r2SCAN meta-GGA gives an In atom (bonded to 5 O; 2.82 Å from the defect) at interstitial H (charge -1; as a hydroxyl; nearest metals Ga at 2.4 Å, In at 2.5 Å, Zn at 2.5 Å, In at 2.8 Å and In at 2.8 Å) in amorphous InGaZnO4 (cooled at 270 K/ps) (remark: such values missed their lab check, which had only other elements; a learned potential made the glass; metals trap two of the electrons, and in HSE06 such forms are almost never as stable as charge +1; includes a lasting rearrangement of the glass) a quadrupole coupling C_Q of ¹¹⁵In of 247 MHz and a field-gradient asymmetry η of 0.86.